First-principles data

ordered W0.75Mo0.25C (space group Amm2)
functional: r2SCAN+SOC
N(E) within ~0.2 eV of EF: 0.152 states/eV per atom

TiWAu (space group P-3m1)
functional: HSE06
N(E) within ~0.2 eV of EF: 0.617 states/eV per atom

Ru2W2CN (space group I-4m2)
functional: r²SCAN
N(E) within ~0.2 eV of EF: 0.851 states/eV per atom
directionally averaged bare plasma frequency: 4.588 eV
ab-plane unscreened plasma frequency: 4.914 eV
intraband plasma frequency ωp (E ∥ c): 3.854 eV
directionally averaged resistivity–mean free path product: 8.238 10⁻¹⁶ Ω m²
basal-plane ρλ: 7.240 10⁻¹⁶ Ω m²

Pd2Si (space group P4/nmm)
functional: HSE06
N(E) within ~0.2 eV of EF: 0.106 states/eV per atom